Compound; Space group; System; Method; Remark; Result
NiCu3Al4; P4/mmm, tetragonal; -; r2SCAN; -; "absorption of a small sphere in water (400 to 700 nm) 12 μm²/μm³; absorption of a small sphere in water (700 to 1350 nm) 3.6 μm²/μm³"
Rb2MgU2Te6; C2/m, monoclinic; -; r2SCAN+rVV10; -; "electrons per atom (filled shells, Rb 4p) 6.0; band centre from the valence band top (filled shells, Rb 4p) -11.65 eV; electrons per atom (filled shells, U 6d) 2.4; electrons per atom (filled shells, U 5f) 2.9; band centre from the valence band top (filled shells, U 5f) -0.77 eV; electrons per atom (filled shells, Te 5s) 1.7"
Rh4CuGa3; R-3m, rhombohedral; -; r2SCAN; -; "mean Bader charge (Rh) -0.56 e; mean Bader charge (Cu) 0.23 e; mean Bader charge (Ga) 0.67 e"
La4RuAg2; C2/m; -; r2SCAN; -; "states at the Fermi level per eV per atom of its element (La 5d) 1.04; states at the Fermi level per eV per atom of its element (La 4f) 0.090; states at the Fermi level per eV per atom of its element (Ru 4d) 0.25; states at the Fermi level per eV per atom of its element (Ag 4d) 0.038"
AgSn2TeS3; R-3m, rhombohedral; 119Sn Mössbauer spectrum; r2SCAN+rVV10; -; mean isomer shift against CaSnO3 or SnO2 2.05 mm/s
La2ZnSi; P21/m; -; r2SCAN; metallic, and in good metals electrons carry most of the heat; "bulk over shear modulus 1.86; longitudinal sound speed 4.01 km/s; transverse sound speed 2.24 km/s; mean sound speed 2.50 km/s; Debye temperature 248 K; minimum lattice thermal conductivity 0.53 W/(m K)"
Mg6Rh5Ir; Immm; -; r2SCAN; -; "nearest neighbours (Mg–Rh) 2.67 Å; nearest neighbours (Mg–Ir) 2.68 Å"
Cu2Mn(PO4)2; P1, triclinic; -; r2SCAN+U; -; "hole mass (at 5° from a) 5.8 m_e; hole mass (at 16° from b) 33 m_e"